Simulation summary

At the r2SCAN on r2SCAN+rVV10 geometries level, a C atom (bonded to H, 2 C and Zr; one of 5 alike) of intact adsorbed ZrCp(NMe2)3 on clean monoclinic HfO<sub>2</sub>(-111) surface (coverage 0.76 × 10¹⁴ cm⁻²) shows a net Bader charge of the carbon atom in the ground state of -0.19 e, an atoms-in-molecules (AIM) charge on C with the core vacancy present and its charge counted of -1.28 e, a Bader electrons gained by the adsorbate upon core-hole creation (overestimates the charge transfer) of 0.17 and a spread of the C 1s initial-state shifts across like atoms (highest minus lowest) of 0.10 eV.